Computed values

r2SCAN meta-GGA run on monoclinic BaAu2S4O16 (#12), (1 0 -1) facet, terminated by 2 O, with 2 O and S2O2 beneath, from the bulk band edges finished: valence band maximum below the vacuum level = 8.30 eV
HSE06 hybrid DFT run on orthorhombic ZnMgLa2Se5 (#36), (0 1 0) facet, Se-terminated, with Mg beneath, from the bulk band edges finished: electron affinity (EA) = 4.11 eV
r2SCAN meta-GGA run on Gd2RuO6 (C2/c), neutral Gd vacancy, site 4e at 0 0.63 0.25, Gd-rich finished: ΔE_f without atomic relaxation = 13.08 eV
r2SCAN with HSE06 band edges run on Li4Ca2MgSi2N6 (C2/m), Cr on Mg's site, in the growth that favours it most (remark: further charges may be stable) finished: formation energy with the Fermi level at midgap = 0.45 eV
r2SCAN with HSE06 band edges run on rhombohedral ScY3O6 (#148), F substitutional on O, Wyckoff position 18f (0.03, 0.21, 0.4), at the chemical potential limit most favorable to the defect finished: formation energy E_f of the defect with charge +1 for a Fermi level at the top of the valence band = -4.35 eV, formation energy E_f of the defect with charge 0 for a Fermi level at the top of the valence band = 0.80 eV, formation energy E_f of the defect with charge -1 for a Fermi level at the top of the valence band = 6.85 eV
r2SCAN meta-GGA run on CsCl-type LaCd (Pm-3m), (110) surface, ending in LaCd over LaCd finished: Δz of surface La (positive away from the slab center) = 0.00 Å, Δz of surface Cd (positive away from the slab center) = -0.15 Å
r2SCAN meta-GGA run on orthorhombic AuYb (#62), (1 0 0) facet, Au-terminated, with Yb beneath finished: mean tensile surface stress (τ_11 + τ_22)/2 = 0.6 N/m
r2SCAN meta-GGA run on Cu2ZnSiSe1.5S2.5 (#31), randomly mixed alloy finished: heat of mixing = 8.0 meV per atom, solid-solution interaction parameter W = 0.069 eV per shared site, calculated density = 4.56 g/cc, (V − V_Vegard)/V_Vegard = -0.1 %
r2SCAN with HSE06 band edges run on wolframite indium orthotantalate, Mg substitutional on In (remark: further charges may be stable) finished: number of unpaired spins in charge state 0 = 1, number of unpaired spins in charge state -1 = 0.00
r2SCAN meta-GGA run on LaIr2Ge2 (P4/nmm), (101) surface, ending in 2 La over IrGe finished: work function φ = 2.25 eV
HSE06 hybrid DFT run on magnesium monoxide, Cu_{i} diffusion, rock-salt, 1+ charge state (remark: this method missed its lab check) finished: barrier to long-range migration in 3D = 0.28 eV
HSE06 hybrid DFT run on Sb4(P2Se6)3 (P21/c), N on Se's site, site 4e at 0.13 0.15 0.06 (remark: further charges may be stable) finished: (0/1-) thermodynamic transition level above the valence band edge = 0.18 eV, (0/1-) thermodynamic transition level below the conduction band edge = 1.89 eV